Calculated properties

DFT-HSE06 predicts that zirconium at the lanthanum position complexed with an oxygen vacancy defect in hexagonal lanthanum oxide (space group P-3m1, no. 164) (charge 0, spin 1/2, on the O site with 4 La at a mean 2.39 Å, about Cs symmetry, nucleus: La with 7 O at 2.37 to 2.88 Å, 3.62 Å from the atom with the most spin, mean of 2 alike) (remark: hardly checked against measurements for such a metal; this charge is never the stable one; the orbital term is left out, and may be large; the isotropic part lacks core polarization) has an eigenvalue of the ¹³⁹La hyperfine interaction tensor with the smallest absolute value of -9.41 MHz, an intermediate-magnitude principal value of the ¹³⁹La hyperfine tensor of -15.7 MHz and an eigenvalue of the ¹³⁹La hyperfine interaction tensor with the largest absolute value of -17.2 MHz.